Calculated properties

According to r²SCAN+rVV10, NaGeCl3 [#161] has a volume per atom of 28 Å³/atom.
At the DFT (HSE06) level, FeMoF6 [#148] (start: HSE06) shows a HSE06 starting-point band gap for G0W0 of 1.99 eV.
At the r²SCAN+rVV10 level, Nb2SiTe4 [#14] shows an enthalpy of formation of -0.6 eV per atom.
According to HSE06, ordered Ga0.75Al1.25O3 [#146] has a calculated smallest direct gap of 6.39 eV.
According to r²SCAN, NbNi2Rh [#59] has a volume per atom of 13 Å³/atom.
According to HSE06, ordered Cs0.5Li0.5MgBi [#164] has a calculated smallest direct gap of 1.16 eV.
According to r²SCAN, Ti4H5 [#215] has a D_calc of 3.99 g/cm3, an energy relative to competing phases of 32 meV per atom, a cohesive energy (E_coh) of 3.81 eV per atom and a Fermi-level density of states of 0.56 per eV per atom.
At the r²SCAN level, V2Mn4BeB2 [#140] shows an enthalpy of formation of -0.3 eV per atom.
According to r²SCAN+rVV10, PrBi2O4Br [#123] has an enthalpy of formation of -2.2 eV per atom.
At the r²SCAN level, Ni3ZnB2 [#12] shows a D_calc of 7.93 g/cm3, an energy relative to competing phases of -28 meV per atom, a cohesive energy (E_coh) of 4.93 eV per atom and a Fermi-level density of states of 0.31 per eV per atom.
At the r²SCAN+rVV10 level, ThTeSe2 [#11] shows an enthalpy of formation of -1.5 eV per atom.
At the PBE level, LuPd3 [Pm-3m] shows a D_calc of 12.00 g/cm3, an energy relative to competing phases of -181 meV per atom, a cohesive energy (E_coh) of 4.71 eV per atom and a Fermi-level density of states of 0.60 per eV per atom.
At the r²SCAN level, Li10Ti3Si2O15 [#36] shows a net spin moment of 0.0 μB/atom.
At the PBE level, La2Pd9Al8 [#166] shows a calculated band gap of 0.0 eV.
According to PBEsol+DMFT at 600 K with a fixed double counting, paramagnetic, Co3PtN [#221] (double counting: fixed, kelvin: 600) has an E_g (DMFT, paramagnetic) of 0.0 eV, a m*/m_band (DMFT) of 2.3, a γ per formula unit (DMFT) of 93.4 mJ/(mol K²), a maximum persistent local moment μ_loc (one Cartesian component, paramagnetic DMFT) of 0.9 μB and a highest DMFT-calculated instantaneous local moment along the quantization axis of 1.64 μB.
At the r²SCAN+rVV10 level, Ca7MgN [#216] shows an enthalpy of formation of -0.3 eV per atom.